First-principles data

| Crystal | Case | Functional | Remark | ¹¹⁵In NQCC (C_Q) [MHz] |
|---|---|---|---|---|
| non-crystalline InGaZnO₄ | In atom (bonded to 5 O; 2.73 Å from the defect) at interstitial H (charge -1; as a hydroxyl; nearest metals Ga at 2.4 Å, In at 2.5 Å, In at 2.7 Å, In at 2.9 Å and In at 3.1 Å) | LAK on r2SCAN geometries | such values missed their lab check, which had only other elements; a learned potential made the glass; metals trap two of the electrons, and in HSE06 such forms are almost never as stable as charge +1; includes a lasting rearrangement of the glass | 325 |